Calculated properties

* hexagonal Mg3BN3, uniaxially strained by -1.5% along [1-100]: mBEEF total energy per atom referenced to zero strain 1.191 meV/atom, uniaxial normal stress (compression negative) -1.850 GPa
* cubic ZrAgZn2 [Fm-3m]: PBEsol volume per atom 16.2 Å³ per atom
* orthorhombic ordered Mg0.75Zn0.25O [Pmm2], (001) biaxial strain, ε = +1.5%: mBJ calculated band gap 3.82 eV
* cubic RhNi3Al4 [Im-3m]: PBEsol bulk resistivity at room temperature 12.3 uOhm cm
* Ba2AgCu [R3m]: PBEsol (remark: without LO-TO splitting) highest Γ-point phonon frequency 152 cm^-1
* tetragonal Co2AlRu3Cu2 [I4mm]: r2SCAN ΔH_f 0.06 eV/atom
* tetragonal ordered BaSr0.5Ca0.5Sb [P-4m2]: PET-MAD-S 1.6 (machine-learned potential) volume per atom 38.6 Å³ per atom
* rhombohedral ordered MgSe0.5Te0.5 [R-3m]: r2SCAN softest optical mode frequency at q = 0 (negative if unstable) 78.06 cm^-1, direction-averaged lattice contribution to the thermal conductivity at 300 K 2.593 W/m·K, phonon thermal conductivity κ_ph in the plane normal to c at 300 K 2.485 W/m·K, κ_L,c(300 K) 2.811 W/m·K, mean phonon thermal conductivity κ_ph at 300 K, excluding phonon-isotope scattering 2.624 W/m·K